Calculated properties

At the HSE06 hybrid DFT level, AgIn2PSe2 [I-4m2, #119] (-1% biaxial strain in the (001) plane) shows a wavenumber of the lowest-lying optical phonon at the Brillouin zone centre (negative if imaginary) of 34.93 cm^-1.
At the GLLB-SC level, rhombohedral perovskite potassium niobate (+1% biaxial strain in the (10-10) plane, other dimensions held) shows a theoretical Eg of 4.63 eV.
According to revPBE0, ordered Zn0.75Cd0.25S0.25Se0.25Te0.5 [Cm, #8] has a Voigt–Reuss–Hill shear modulus of 23.30 GPa, an E_Hill of 60.62 GPa, a maximum zone-centre vibrational frequency of the computational cell of 269.8 cm^-1, a Cd4SSeTe2–Zn4SSeTe2 mixing energy (I-42m endmembers as reference) of 6.294 meV/atom, a Hill-averaged Poisson ratio of 0.301 and a polycrystalline longitudinal sound velocity of 3.970 km/s.
According to HSE06 hybrid DFT, MnAg2AuS4 (manganese silver gold sulfide) [I-42m, #121] (+1% biaxial strain in the (001) plane, other dimensions held) has a theoretical Eg of 0.00 eV.
According to HISS, SrBi2HfO6 (strontium bismuth hafnium oxide) [R3, #146] has a V/N of 16.1 Å³/atom.
At the r2SCAN meta-GGA level, Y3PSe2 [P-3m1] shows a DOS within ~0.2 eV of EF of 0.399 states/eV per atom, a direction-averaged ωp of 5.169 eV, a bare in-plane plasma frequency ωp,ab of 5.177 eV, a Drude ħω_p (c-axis component) of 5.154 eV, a direction-averaged ρλ of 15.02 10⁻¹⁶ Ω m² and an in-plane ρ0 × λ (⊥ c) of 15.11 10⁻¹⁶ Ω m².
At the r2SCANh level, ordered Rb0.5K0.5O [C2/c, #15] shows a theoretical Eg of 3.58 eV.
At the GGA-PBEsol level, CrFe2Ni intermetallic [P4/mmm, #123] (at 2.5 GPa) (remark: doubtful) shows a V/N of 10.6 Å³/atom.
At the r2SCAN+D3(BJ) level, In5Ga2Sb3As4 [R3m, #160] (-1.2% uniaxial strain along [0001]) shows an E(ε) − E(0) of 1.242 meV/atom and a uniaxial stress σ (positive in tension) of -1.135 GPa.
At the optPBE-vdW level, ordered Cd0.5Zn0.5S0.5Se0.5 [Pmm2, #25] (-1.2% biaxial strain in the (001) plane) shows a V/N of 24.8 Å³/atom.
According to GGA-PBEsol, MnNiPtAl intermetallic [F-43m, #216] has a V/N of 13.1 Å³/atom.
At the r2SCAN meta-GGA level, beta-magnesium silicide (-3.6% uniaxial strain along [001]) shows a wavenumber of the lowest-lying optical phonon at the Brillouin zone centre (negative if imaginary) of 260.8 cm^-1.
At the SevenNet-l3i5 (machine-learned potential) level, ordered Zn0.5Cd0.5Se0.75Te0.25 [Pm, #6] (remark: without LO-TO splitting) shows a highest-frequency Γ mode without LO–TO splitting of 190 cm^-1.
At the GGA-PBEsol level, Ag4Al [Immm] shows a bulk modulus B0 of 118 GPa.
According to HSE06 hybrid DFT, CoRh2In [Fm-3m] has a wavenumber of the lowest-lying optical phonon at the Brillouin zone centre (negative if imaginary) of 176.3 cm^-1.
At the PET-OMat-S (machine-learned potential) level, ordered MgSe0.5S0.5 [P-4m2, #115] (2 + 2 superlattice) shows a lattice thermal conductivity (κxx + κyy + κzz)/3 at 300 K of 12.45 W/m-K, a κL perpendicular to c at 300 K of 14.17 W/m-K, a phonon thermal conductivity along the c-axis at 300 K of 9.001 W/m-K and an orientation-averaged phonon thermal conductivity at 300 K for isotopically pure material of 13.04 W/m-K.